Compound	Space group	Case	Method	Computed minimum direct energy gap [eV]
HfZrCl8	P2	-	PBE0@PBE	6.002
BaSrZr2O6	P4/mmm	(001) in-plane biaxial strain of +1.5%	HSE06@PBE	5.327
AlSc2N3	Immm	-	PBE0	3.631
CdSiCS	P3m1	-1% [0001] uniaxial strain	HSE	2.090